First-principles data

Q: What does EAM (force field) give for tetragonal Ti6MoFe (space group I4/mmm)?
A: The bulk elastic modulus is 128 GPa.

Task: estimate the MACE-MPA-0 (machine-learned potential) result for tetragonal Cr8Co (space group I4/mmm).
Answer: bulk elastic modulus 177 GPa

Q: What does SevenNet-l3i5 (machine-learned potential) give for orthorhombic Mn5Co6In (space group Cmmm)?
A: The bulk elastic modulus is 117 GPa.

Task: estimate the DFT-PBEsol result for LiAg2Cl3 (space group Cmcm) (remark: doubtful: it relaxed to a cell whose proportions differ from the given one's by over 8%).
Answer: bulk elastic modulus 48 GPa

Q: What does DFT-PBEsol give for hexagonal Ga4SiC4 (space group P63mc)?
A: The bulk elastic modulus is 159 GPa.

Q: What does PET-OMat-S (machine-learned potential) give for hexagonal Mn2Co3Si (space group P63/mmc)?
A: The bulk elastic modulus is 128 GPa.

Task: estimate the MACE-MPA-0 (machine-learned potential) result for Ti3WRu3Co (space group P4mm).
Answer: bulk elastic modulus 237 GPa

Q: What does PET-OMat-S (machine-learned potential) give for monoclinic Y4Sb3Bi (space group P2/c)?
A: The bulk elastic modulus is 56 GPa.

Q: What does PET-OMat-S (machine-learned potential) give for orthorhombic ScPtNiCu (space group Pmmm)?
A: The bulk elastic modulus is 152 GPa.

Task: estimate the PET-MAD-S 1.6 (machine-learned potential) result for orthorhombic Ti5Pt (space group Cmmm).
Answer: bulk elastic modulus 122 GPa

Task: estimate the MACE-MPA-0 (machine-learned potential) result for hexagonal Nb4B2PtSe (space group P-6m2).
Answer: bulk elastic modulus 138 GPa

Task: estimate the DFT-PBEsol result for trigonal Hf6InGaN (space group P3m1).
Answer: bulk elastic modulus 130 GPa